DFT results

Formula  Space group  System  Functional  Remark  Result
Cs2IrOCl5  Cmcm, No. 63  Cl(i)^× defect, 36 atoms/cell  RS-DDH  doubtful  calculated widest band gap in the vicinity of the Fermi level 2.958 eV
Ga8P3As5  P2, No. 3  -  evGW0@r²SCAN  doubtful: the step to a band edge, which was taken from another method's bands, may not hold here  calculated widest band gap in the vicinity of the Fermi level 1.606 eV; calculated highest occupied to lowest unoccupied eigenvalue gap 1.606 eV